DFT results

Within HSE06 ΔSCF on r2SCAN+rVV10 geometries, a surface Al atom (bonded to 3 F and 3 O; 0.8 Å below the surface's top heavy atom; one of 14 alike) of fluorinated α-Al2O3(0001), with 15.3 bridging F per nm² (remark: its lab check passed, but had no case like this) is found to have a ΔE$_B$(Al 2p3/2) relative to the substrate line of 0.39 eV.